Calculated properties

CrO3 (chromic anhydride) (Ama2)
functional: r2SCAN+rVV10
vibrational contribution to the free energy at 50 K: 80 meV per atom
vibrational contribution to the free energy at 100 K: 77 meV per atom
vibrational contribution to the free energy at 200 K: 64 meV per atom
vibrational contribution to the free energy at 298 K: 44 meV per atom
vibrational contribution to the free energy at 600 K: -50 meV per atom
vibrational contribution to the free energy at 1000 K: -227 meV per atom

CuMnGeS4 (Imma)
functional: r2SCAN
vibrational contribution to the free energy at 50 K: 38 meV per atom
vibrational contribution to the free energy at 100 K: 36 meV per atom
vibrational contribution to the free energy at 200 K: 21 meV per atom
vibrational contribution to the free energy at 298 K: -4 meV per atom
vibrational contribution to the free energy at 600 K: -123 meV per atom
vibrational contribution to the free energy at 1000 K: -338 meV per atom

CuCo4InSe8 (F-43m)
functional: r2SCAN
vibrational contribution to the free energy at 50 K: 35 meV per atom
vibrational contribution to the free energy at 100 K: 32 meV per atom
vibrational contribution to the free energy at 200 K: 15 meV per atom
vibrational contribution to the free energy at 298 K: -11 meV per atom
vibrational contribution to the free energy at 600 K: -136 meV per atom
vibrational contribution to the free energy at 1000 K: -360 meV per atom

In3PO4 (P63)
functional: r2SCAN
vibrational contribution to the free energy at 50 K: 60 meV per atom
vibrational contribution to the free energy at 100 K: 55 meV per atom
vibrational contribution to the free energy at 200 K: 35 meV per atom
vibrational contribution to the free energy at 298 K: 8 meV per atom
vibrational contribution to the free energy at 600 K: -114 meV per atom
vibrational contribution to the free energy at 1000 K: -331 meV per atom